Computed values

Q: What does r2SCAN+SOC give for the HfPd$_2$Cu (100) surface (Pmmn, #59) (4.5-Å-thick slab)?
A: The density of states within about 0.2 eV of the Fermi level is 0.422 states/eV per atom.

Q: What does r2SCAN+SOC give for the (100) surface of LaIrRhSb2 (P4/nmm) (4.6 Å film)?
A: The density of states within about 0.2 eV of the Fermi level is 0.345 states/eV per atom.

Q: What does vdW-DF2 give for the (1 0 0) surface plane of NdRu2Ge2 (neodymium ruthenium germanide) (I4/mmm, no. 139) (6.3 Å thick)?
A: The density of states within about 0.2 eV of the Fermi level is 0.743 states/eV per atom.

Q: What does optB88-vdW give for BaRh2In (R-3m)?
A: The density of states within about 0.2 eV of the Fermi level is 0.793 states/eV per atom and the mean Fermi velocity is 3.447 10⁵ m/s.

Task: estimate the MS-PBEl result for the LaPtAl (001) surface (Pnma, #62) (7.8-Å-thick slab).
Answer: density of states within about 0.2 eV of the Fermi level 0.898 states/eV per atom

Q: What does HSE06 give for the (100) surface of TaPt2Pd (Pmmn) (13.6 Å film)?
A: The density of states within about 0.2 eV of the Fermi level is 0.275 states/eV per atom.

Task: estimate the WC result for the CaAlF$_6$ (001) surface (Fm-3m, #225) (12.1-Å-thick slab).
Answer: density of states within about 0.2 eV of the Fermi level 1.527 states/eV per atom

Q: What does PBEsol give for the Rh$_5$Pt$_4$ (001) surface (I4/mmm, #139) (7.7-Å-thick slab)?
A: The density of states within about 0.2 eV of the Fermi level is 1.691 states/eV per atom.

Task: estimate the PBEsol result for a (110) film of Ru4RhAl5 (about 9 Å thick ({310} on the underlying cubic axes), with In for the outermost Al).
Answer: density of states within about 0.2 eV of the Fermi level 0.863 states/eV per atom

Q: What does TM give for BaLaZn2Si2 (P-3m1)?
A: The density of states within about 0.2 eV of the Fermi level is 0.613 states/eV per atom.

Q: What does r2SCAN give for the CaMn$_2$Bi$_2$ (010) surface (P2$_1$/m, #11) (6.1-Å-thick slab) (remark: not the ground state)?
A: The density of states within about 0.2 eV of the Fermi level is 0.556 states/eV per atom, the spin polarisation near the Fermi level is 3.86 % and the largest spin moment on one atom is 4.014 μB.

Task: estimate the r2SCAN+SOC result for the LaRhGe (11-20) surface (P6$_3$/mmc, #194) (6.4-Å-thick slab).
Answer: density of states within about 0.2 eV of the Fermi level 0.961 states/eV per atom